DFT results

Within transition-state theory on r2SCAN+rVV10, the reaction SiH3(NSi2H6) → SiH3* + NSi2H6* at a full inhibitor layer of aniline (bound by aniline → C6H6N* + ½ H2; 5.4 per nm²) on Cu(111) (clean surface) (1.48 nm² supercell, gas pressure 10 Pa) (remark: not checked against measurements; from a constrained structure, not a true saddle; the final products' energy is unknown; the top may be a constrained point on the way into the layer; with estimated vibrations) is found to have a log10(net TOF / s⁻¹) at 150 °C, without competing reactions of -53.4, a log10(net TOF / s⁻¹) at 250 °C, without competing reactions of -43.2 and a log10(net TOF / s⁻¹) at 350 °C, without competing reactions of -36.3. Within transition-state theory on HSE06-D3(BJ)//r2SCAN+rVV10, Co(CO)3(NO) adsorbed on a full inhibitor layer of (dimethylamino)trimethylsilane (bound by SiMe3(NMe2) + H* → SiC3H9* + C2H7N; 0.7 per nm²) on methylated amorphous SiO2 as a model for SiOCH, with 2.8 Si–CH3 nm⁻² and 1.4 OH nm⁻² (1.45 nm² of surface per supercell) (remark: not checked against measurements; its electronic state is in doubt; one patch of a glass that a learned potential made; the slab may have a lower form; with estimated vibrations) is found to have a k_B T² d ln k_des/dT for molecular desorption at 250 °C of 0.46 eV, a lg(k_des/s⁻¹), molecular desorption, T = 150 °C of 11.2, a lg(k_des/s⁻¹), molecular desorption, T = 250 °C of 12.3 and a lg(k_des/s⁻¹), molecular desorption, T = 350 °C of 13.0.